Calculated properties

## hexagonal V$_2$SiAs$_2$S$_2$ [P-6m2]
r²SCAN results
density of states within about 0.2 eV of the Fermi level: 0.571 states/eV per atom

## hexagonal GaBN$_2$ [P-6m2]
r2SCAN+rVV10 results
density: 3.688 g/cm³
mean distance to the nearest neighbour: 1.690 Å
lattice constant a: 2.904 Å
lattice constant c: 20.07 Å
mean distance from the Ga site to its 3 nearest neighbours: 1.702 Å